| Crystal | Symmetry | Method | Remark | K_0 [GPa] |
|---|---|---|---|---|
| Ti2NbAl | No. 123 | r²SCAN | - | 128 |
| CdHg3Se4 | R3m | PET-MAD-S 1.6+D3(BJ) (machine-learned potential) | - | 49 |
| AgNi3Cu2 | No. 164 | GGA-PBEsol | - | 185 |
| Fe5Al4Ge | No. 123 | r²SCAN | doubtful | 142 |